First-principles data

Calculations on MoTi2Zn in Fm-3m with PBEsol yield an electron-phonon-coupling-weighted log-average phonon energy of 19.1 meV, an intrinsic London penetration depth of 60 nm, an intrinsic coherence length ξ_0 of 28 nm, a superconducting gap variation over the Fermi surface of 27 % and a λ × mean-squared phonon energy of 394 meV².
Calculations on As7Cs2Rb in P1 with r2SCAN yield a volume per atom of 39.2 Å^3/atom.
Calculations on Ca6MoO12W in R-3 with G₀W₀@r2SCAN yield a calculated direct–fundamental quasiparticle gap difference (G₀W₀, electron–hole interaction neglected) of 0.00 eV.
Calculations on Li9Pb2Zn9 in I-4 with r2SCAN yield a calculated density of 5.71 g/cm³, a decomposition energy ΔE_d (compound minus competing phases) of 27 meV per atom, a crystal binding energy relative to isolated atoms of 1.88 eV/atom and a DOS at the Fermi level of 0.20 per eV per atom.
Calculations on SrAl2Si2 in P4/nmm with r2SCAN yield a ΔE_f of -0.23 eV/atom.
Calculations on As3Cu2Gd2O in P4/nmm with r2SCAN+rVV10 yield a calculated density of 8.07 g/cm³, a decomposition energy ΔE_d (compound minus competing phases) of 0 meV per atom, a crystal binding energy relative to isolated atoms of 5.03 eV/atom and a DOS at the Fermi level of 0.37 per eV per atom.
Calculations on CuFeS2 in P-1 with r2SCAN yield a net magnetic moment μ of 0.00 Bohr magnetons per atom.
Calculations on Na13Ni7O20 in P1 with r2SCAN+U yield a calculated density of 4.22 g/cm³ and a decomposition energy ΔE_d (compound minus competing phases) of 69 meV per atom.
Calculations on AuPtSc in I4mm with r2SCAN yield a volume per atom of 17.7 Å^3/atom.
With r2SCANh, we obtain for GeLi4O4 in P-43m a calculated bandgap energy of 5.97 eV.
Calculations on AsF3 in R3m with r2SCAN+D4 yield a volume per atom of 16.5 Å^3/atom.
With r2SCAN, we obtain for BC2N in Pm a clamped-ion permittivity ε_∞ computed with the r2SCAN functional of 8.38.
Calculations on CoO2Rb in Cmcm with r2SCAN+rVV10 yield a ΔE_f of -1.45 eV/atom.
With at 1064 nm, r2SCAN carried to HSE06's gap by Miller's rule, we obtain for BiAlO3 in Cm (wavelength: 1064) a max. d_eff (phase-matched, λ = 1064 nm) of 6.80 pm/V, a phase-matched figure of merit d_eff²/n³ at 1064 nm of 3.775 pm²/V², a powder SHG coefficient at 1064 nm of 6.56 pm/V and a maximum SHG coefficient d for parallel pump and harmonic polarizations at 1064 nm of 9.72 pm/V.
Calculations on CsPbBr2Cl in Pnma with PBEsol yield a volume per atom of 37.3 Å^3/atom.
Calculations on Cd2Co3O8 in C2/m with r2SCAN yield a calculated E_g^dir of 0.56 eV.